Calculated properties

formula; symmetry; system; method; remark; result
amorphous mixed oxide of indium, gallium and zinc in the atomic proportions 2:1:1; -; "O atom (bonded to 2 In, 1 Ga and 1 Zn; 2.54 Å from the defect) at an O vacancy (charge 0; the missing O was bonded to 1 In and 2 Ga; nearest metals In at 1.6 Å, Ga at 1.7 Å, Ga at 2.2 Å, Zn at 3.4 Å and Zn at 3.5 Å)"; r2SCAN; "such values missed their lab check; a learned potential made the glass"; "nuclear quadrupole coupling constant C_Q of ¹⁷O 2.36 MHz; ηQ 0.52"
amorphous Ga-Zn-O with Ga:Zn = 1:1; -; "O atom (bonded to 1 Ga and 2 Zn; 3.13 Å from the defect) at an O vacancy (charge 0; the missing O was bonded to 2 Ga and 1 Zn; nearest metals Ga at 1.6 Å, Zn at 1.7 Å, Ga at 2.8 Å, Zn at 3.0 Å and Ga at 3.2 Å)"; r2SCAN; "not checked against measurements; a learned potential made the glass; with the core hole its sign may differ"; "initial-state ΔBE(O 1s) vs. the O mean in the defect-free film -0.77 eV; initial-state oxygen 1s core-electron binding energy minus that of the same atom without the defect -0.03 eV"
rutile GeO2; P42/mnm; Ga on Ge's site next to a vacancy of O, charge -1, atom: O with 2 Ge at 1.86 to 1.87 Å and 1 Ga at 1.91 Å, 1.9 Å from the defect; r2SCAN; the vacancy's electrons may be shared out unevenly; "net Bader charge on O in the ground state -1.30 e; O Bader charge variation ΔQ with respect to the perfect lattice -0.01 e"
clean β-Mo2N(001) surface; -; etch step CH3F(g) → CH3 (on 1 Mo) + F (on 1 Mo) (CH3F breaking its C-F bond), simulation cell with a 1.44 nm² cross-section parallel to the surface; transition-state theory on RPBE//r2SCAN+rVV10; "not checked against measurements; its electronic state is in doubt; r2SCAN+rVV10's magnetism here may be an artefact; the surface is metastable, as it has a lower form"; "log10(rate/s⁻¹) per free site, from the gas at 1 Torr and 25 °C -9.4; log10(rate/s⁻¹) per free site, from the gas at 1 Torr and 250 °C -3.9; log10(rate/s⁻¹) per free site, from the gas at 1 Torr and 600 °C -0.7"
HfO2; Pca21; F on O's site next to Ti on Hf's site, charge +2, spin 1/2, on the O site with 3 Hf at a mean 2.10 Å, about C1 symmetry; HSE06; the electron may be partly the host's own; "total spin population on the F atoms 0.00 electrons; total spin population on the Hf atoms -0.02 electrons; total spin population on the O atoms 1.06 electrons; total spin population on the Ti atoms -0.04 electrons"
unimolecular decomposition [SbCl2(NiPr2)]⁺ → SbCl2 + [NiPr2]⁺ (rearranged) in the gas phase; -; -; ωB97M-V//ωB97X-D3(BJ); "not checked against measurements; the ion is at best metastable"; dissociation energy at 0 K -0.78 eV
short-circuited TaN(111)/Hf0.5Zr0.5O2(001)/TaN(111) capacitor with a polar Pca2_1 film and Ta-terminated electrodes; -; 8 cation planes thick, ordered alloy, rock-salt TaN strained to fit the film, abrupt single-domain model, polarization counted from cubic fluorite, with 1 O removed for each outermost cation at its top interface, polarized toward the top interface, planes counted from the interface that the polarization points away from; r2SCAN+rVV10; "not checked against measurements; an electrode reconstructed"; "out-of-plane polar cation–anion displacement δz in cation plane 2 0.25 Å; out-of-plane polar cation–anion displacement δz in cation plane 3 0.26 Å; out-of-plane polar cation–anion displacement δz in cation plane 4 0.26 Å; out-of-plane polar cation–anion displacement δz in cation plane 5 0.26 Å; out-of-plane polar cation–anion displacement δz in cation plane 6 0.25 Å; out-of-plane polar cation–anion displacement δz in cation plane 7 0.24 Å"
OH-terminated β-Ga2O3(010) with 5.8 terminal and 5.8 bridging hydroxyls per nm²; -; "surface Ga atom (bonded to 4 O, and to O of the adsorbate; 1.9 Å below the adsorbate-free surface's top heavy atom) beside the adsorbed product of the step OH* + H2O2 → OOH* + H2O, coverage = 0.73/nm2"; HSE06 ΔSCF on r2SCAN+rVV10 geometries; "its lab check passed, but had no case like this; its calibration, in a metal, may not carry over; the product may have lower forms"; Ga 2p3/2 core-level binding energy (CLBE, from the surface's pre-adsorption vacuum level, aligned to one measured peak) 1122.72 eV
gas-phase CpH-elimination reaction Ir(cod)Cp + CH3OH → Ir(CH3O)(cod) + CpH; -; cod: 1,5-cyclooctadiene; ωB97M-V//ωB97X-D3(BJ); "this method missed its lab check on activation energies; the saddle lies below the separated products"; activation enthalpy at 298 K relative to the separated reactants on the singlet surface 116.0 kJ mol⁻¹
hexagonal AlTa2C; P63/mmc; Ti diffusion via vacancies, begun from Ti on an Al site and an Al vacancy, lowest pair configuration with Ti relocated to an Ta site; optB86b-vdW on r2SCAN geometries; "the same calculation in r2SCAN missed its lab check; diffusion in real samples may be far faster"; diffusion activation energy at the equilibrium vacancy concentration, bulk Al reference 4.08 eV
amorphous mixed oxide of indium, gallium and zinc in the atomic proportions 5:1:6; -; "Zn atom (bonded to 4 O; 3.74 Å from the defect) at two interstitial H from a split H2 (charge 0; as one H on metal and a hydroxyl; the metals nearest to either H are Zn at 1.7 Å, Zn at 1.8 Å, In at 2.7 Å, Zn at 2.7 Å and Zn at 2.7 Å)"; LAK on r2SCAN geometries; "such values missed their lab check; a learned potential made the glass"; ⁶⁷Zn quadrupole coupling constant (C_Q) 18.9 MHz
α-GaN; -; Li–Li complex (Li_Ga–Li_i), energetically preferred configuration in each charge state; r2SCAN; not checked against measurements; "relaxation volume in charge state +1 with the Fermi level at the valence band maximum 5.5 Å3; Ω_rel for q = +1 with EF at the conduction-band minimum 11.2 Å3; strain derivative of the defect formation energy, dE_f/dε, for biaxial tension in the (001) plane, q = +1, EF at the VBM -155 meV/%; strain derivative of the defect formation energy for uniaxial stress along [100] (tensile strain positive), charge state +1, EF at the VBM, minimum over defect orientations -68 meV/%; upper limit over orientations of the formation energy vs. tensile strain slope, uniaxial stress along [100], charge +1, Fermi energy at the valence band edge -44 meV/%"
Nb2N; P-31m; K migration by the vacancy mechanism, on Nb's site, paired with a vacancy of Nb, rich limits set by the pure elements or spontaneous vacancies, ignoring other compounds; RPBE on r2SCAN geometries; "the same calculation in r2SCAN missed its lab check; diffusion in real samples may be far faster"; "Ea for diffusion, equilibrium cv, Nb-rich 5.45 eV; Ea for diffusion, equilibrium cv, N-rich 4.23 eV"
wurtzite ZnO; P63mc; interstitial N, charge 0, spin 1/2, about Cs symmetry, nucleus: Zn with 1 N at 1.94 Å and 3 O at 1.97 to 1.99 Å, 1.94 Å from the atom with the most spin; PBEsol on HSE06 geometries; the isotropic part lacks core polarization; "isotropic hyperfine coupling constant of ⁶⁷Zn -26.1 MHz; Zn-67 anisotropic HFCC A_dip (A∥ = A_iso + 2A_dip) -2.46 MHz"
amorphous In-Zn-O with In:Zn = 1:2; -; "In atom (with a share of the trapped electrons; neighbours O at 2.11, 2.21, 2.29 and 2.35 Å; nearest metal Zn at 2.64 Å; 1.54 Å from the defect) at an O vacancy (charge 0; the missing O was bonded to 2 In and 2 Zn; nearest metals In at 1.5 Å, Zn at 1.9 Å, Zn at 2.4 Å, In at 2.5 Å and Zn at 2.9 Å)"; HSE06 on r2SCAN geometries; "such values missed their lab check, which had only other elements; a learned potential made the glass; includes a lasting rearrangement of the glass"; "C_Q (e²qQ/h) of ¹¹⁵In -271 MHz; ηQ 0.33"
hydroxylated α-quartz SiO2(10-10) with 7.6 vicinal silanols nm⁻²; -; "etch step (*O)SiF3 + HF(g) + NH3(g) → *OH + NH3(g) + SiF4(g) (HF breaking the last Si-O back bond, with NH3 as the proton's relay; once the site has reacted with 2 HF), computational cell spanning 1.31 nm² in the surface plane"; HSE06-D3(BJ)//r2SCAN+rVV10 with a ωB97M-V cluster correction; "r2SCAN+rVV10 missed its lab check on barriers; a higher saddle may lie on the way; a proton is already shared or passed in the adsorbed state"; reaction barrier measured from the adsorbed initial state 1.42 eV
non-crystalline InGaZnO4; -; "Ga atom (bonded to 4 O; 3.51 Å from the defect) at an O vacancy with one H 4.2 Å away (charge -1; as H on metal; the missing O was bonded to 2 In, 1 Ga and 1 Zn; the metals nearest to the vacant site are In at 1.6 Å, In at 2.0 Å, Zn at 2.2 Å, Ga at 3.3 Å and Ga at 3.4 Å)"; r2SCAN; "not checked against measurements; a learned potential made the glass; metals trap two of the electrons, and in HSE06 such forms are almost never as stable as charge +1; without the cell's charged background, about 0.2 eV higher per unit of positive charge; with the core hole its sign may differ"; "initial-state ΔBE(Ga 1s) vs. the Ga mean in the defect-free film -0.26 eV; initial-state gallium 1s core-electron binding energy minus that of the same atom without the defect 0.03 eV"
glassy GeS2; -; reaction Ge-S + HCl → Ge-Cl + H-S of one molecule with one Ge-S bond, minimum from a search over such bonds; r2SCAN+rVV10; "this method missed its lab check on reaction energies; a learned potential made the glass; includes a settling of the glass itself"; energy change on reaction, starting from the free gas and the gas-free glass (negative when favoured) -1.24 eV
gas-phase protolysis MoH2(EtCp)2 + N2H4 → MoH(NH2NH)(EtCp)2 + H2; -; -; transition-state theory with Eckart tunneling on PBE0-D3(BJ)//ωB97X-D3(BJ); the same calculation in ωB97M-V missed its lab check on rates; "decadic logarithm of the reaction rate constant in cm³ per molecule per second at 100 °C in the high-pressure limit -48.5; decadic logarithm of the reaction rate constant in cm³ per molecule per second at 200 °C in the high-pressure limit -41.5; decadic logarithm of the reaction rate constant in cm³ per molecule per second at 300 °C in the high-pressure limit -36.8; decadic logarithm of the reaction rate constant in cm³ per molecule per second at 400 °C in the high-pressure limit -33.5"
H interstitial adjacent to the As-terminated GaAs(001)/Al2O3 interface; -; 8.8 Å into the GaAs from interface 1, the upper As-terminated (001) face of GaAs against Al2O3, bonded to 1 As + 1 Ga at charge +1, bonded to 1 Ga at charge -1; r2SCAN; "one site in one model; the same calculation in HSE06 missed its lab check"; Et − Ev (+1/-1), GaAs 0.57 eV
amorphous In-Ga-O with In:Ga = 1:1; -; "Ga atom (bonded to 5 O and 1 H; to 4 O without the defect; 1.97 Å from the defect) at an O vacancy with one H 2.1 Å away (charge -1; as H on metal; the missing O was bonded to 3 Ga; the metals nearest to the vacant site are Ga at 1.7 Å, In at 1.7 Å, Ga at 2.7 Å, Ga at 3.3 Å and Ga at 3.4 Å)"; LAK on r2SCAN geometries; "such values missed their lab check; a learned potential made the glass; metals trap two of the electrons, and in HSE06 such forms are almost never as stable as charge +1; includes a lasting rearrangement of the glass"; C_Q(⁷¹Ga) 7.4 MHz
first saddle point on the reaction path for Ge–O bond rupture by H3PO4 in water-solvated Ge(OH)3-OGe(OH)3 (cluster model for GeO2); -; "2 further explicit waters, etchant at 1 mol/L, associative path; at this point: Ge-O forms"; B3LYP-D4/C-PCM; -; "length of the Ge–O bond to the leaving group 1.792 Å; imag. freq. (abs. value) 65 cm-1; incipient Ge–O bond length 2.567 Å; angle of the bond being formed to the leaving-group bond 79 degrees"
O interstitial near the amorphous Al2O3/amorphous InGaZnO4 interface; -; 1.5 Å into the amorphous InGaZnO4 from interface 2, bonded to 1 In + 2 O at charge +2, bonded to 1 Al + 1 Ga + 1 In + 1 Zn at charge -2, Fermi level at the VBM of amorphous InGaZnO4, against O2 molecules; HISS; "one site in one model; not converged with the cell's size; not checked against measurements"; E^f (q = +2) -2.49 eV
non-crystalline In2O3; -; "O atom (neighbours In at 2.07 Å (which has 4 O), In at 2.11 Å (5 O), In at 2.14 Å (5 O); 2.1 Å from the defect) at an O vacancy (charge +2; the missing O was bonded to 4 In; nearest metals In at 2.2 Å, In at 2.6 Å, In at 2.7 Å, In at 2.8 Å and In at 3.6 Å), broadening width 1 eV, energies corrected to reproduce the experimental peak in ZnO"; r2SCAN with half a core hole; "not checked against measurements; a learned potential made the glass; includes a lasting rearrangement of the glass"; "X-ray absorption cross-section σ at O K-edge peak 1 of 3 1.39 Mb; X-ray absorption cross-section σ at the 2nd of 3 O K-edge peaks 0.75 Mb; O K-edge XANES peak cross-section (peak 3 of 3) 0.73 Mb"
cubic Pt; Fm-3m; under uniaxial tension along [100], all other stress components relaxed; r2SCAN; "a lower, probably false magnetic state was set aside; past the first instability in r2SCAN"; "dilatation at 7.5% applied strain in tension 1.9 %; dilatation at 10% applied strain in tension 2.8 %; dilatation at 12.5% applied strain in tension 3.8 %; dilatation at 15% applied strain in tension 5.1 %; dilatation at 17.5% applied strain in tension 6.4 %; dilatation at 20% applied strain in tension 7.7 %"
the aqueous equilibrium [TeO(OH)2(H2O)2] + C2H2O4 ⇌ [Te(C2HO4)(OH)3(H2O)2]; -; ligand, in any protonation state: oxalate; PBE0-D3(BJ)/SMD//B3LYP-D4 with 12 explicit outer waters; not checked against measurements, and ωB97M-V/SMD's mean absolute error on binding constants is 2.5 log units; log10(Keq) at T = 25 °C 0.8
tetragonal SrTiO3; I4/mcm; Ir on Ti's site, charge +2, spin 3/2, about C1 symmetry, nucleus: Sr with 12 O at 2.66 to 2.83 Å, 3.37 Å from the atom with the most spin; HSE06; "some of the distortion may be the host's own; the isotropic part lacks core polarization"; "⁸⁷Sr principal hyperfine coupling constant of smallest magnitude -0.73 MHz; ⁸⁷Sr A-tensor principal component (second largest in magnitude) -0.73 MHz; largest-magnitude principal value of the ⁸⁷Sr hyperfine tensor -1.24 MHz"
a Si vacancy near the interface of SiO2 on relaxed Si0.5Ge0.5(001); -; 3.3 Å into the Si0.5Ge0.5 from interface 2, at a site bonded to 2 Ge + 2 Si, Fermi level at the VBM of Si0.5Ge0.5, against Si; HSE06; "one site in one model; a nearby site is lower; a lower state of another sort isn't counted; not checked against measurements"; "E^f (q = -1) 3.70 eV; E^f (q = -2) 4.51 eV"
amorphous Al2O3 with 7.2 OH per nm²; -; "N atom (bonded to 2 C and Ta; one of 4 alike) of intact adsorbed Ta(NMe2)5, coverage 0.45 per nm²"; HSE06 ΔSCF on r2SCAN+rVV10 geometries; "its lab check passed, but had no case like this; one small patch, and a learned potential made the glass; the surface is metastable, as it has a lower form; partly dissociated, with a bond stretched by over 18%; at best metastable, as a reacted form is lower; a bond of the surface opens"; N 1s core-level binding energy (CLBE, from the surface's pre-adsorption vacuum level, aligned to one measured peak) 402.44 eV
H-covered Ru(0001) (θ = 1 ML, fcc sites); -; "surface Ru atom (bonded to 3 H and 9 Ru, and to Si of the adsorbate; 0.2 Å above the adsorbate-free surface's top heavy atom) beside intact adsorbed SiH2, coverage = 0.99/nm2"; r2SCAN ΔSCF on r2SCAN+rVV10 geometries; "its lab check passed, but had no case like this; a bond of the surface opens"; "Ru 3d5/2 BE (vs. EF, one-point calibration to experiment) 280.03 eV; EB(Ru 3d5/2) − EB(substrate Ru 3d5/2) 0.04 eV; Ru 3d5/2 initial-state shift vs. the substrate line -0.02 eV; relaxation contribution to the Ru 3d5/2 chemical shift with respect to the substrate peak 0.06 eV"
amorphous Ga-Zn-O with Ga:Zn = 1:2; -; "11 O atoms (those within 4 Å of the defect) at an O vacancy (charge +2; the missing O was bonded to 1 Ga and 3 Zn; nearest metals Ga at 2.1 Å, Zn at 2.4 Å, Zn at 2.4 Å, Zn at 2.6 Å and Zn at 3.3 Å)"; r2SCAN; "not checked against measurements; a learned potential made the glass; includes a lasting rearrangement of the glass; without the cell's charged background, about 0.2 eV higher per unit of positive charge"; average initial-state O 1s BE shift vs. the same atoms in the defect-free cell -0.02 eV
polar orthorhombic (Pca21) HfO2 with Ca on 3.12% of the cation sites and Mo on 3.12% of the cation sites; -; mechanically free, single Hf30CaMoO64 SQS, monodomain, long axis as 1, polarization as 3, sign of P taken from the fluorite reference; r2SCAN+rVV10; not checked against measurements; "elastic constant C11 371 GPa; elastic constant C22 398 GPa; elastic constant C33 387 GPa; elastic constant C23 128 GPa; elastic constant C13 107 GPa; elastic constant C12 141 GPa"